First-principles data

rhombohedral BaCa₃Sr₄Cd₈ (R3m, rhombohedral)
functional: PET-OMat-S (machine-learned potential)
B0: 19 GPa

monoclinic Ti₃MoC₄(010) (C2/m, monoclinic), 4.6 Å film
functional: HSE06 hybrid DFT
remark: doubtful: it includes the strain energy of another functional's geometry
E_surf: 3.8 J m-2

monoclinic Ti₃Pd₇ (C2/m, monoclinic)
functional: MEAM (force field)
lowest optical-branch frequency at the BZ center (negative for an imaginary mode): 80.37 1/cm

cubic CaPd₃Ti₄O₁₂ (Im3̄, cubic), vanadium-for-Ti substitution, 1 in 8
functional: r2SCAN meta-GGA
a-axis length: 7.492 Å
mean dopant-site bond length (CN = 6): 1.944 Å
relative change in mean atomic volume: -0.485 %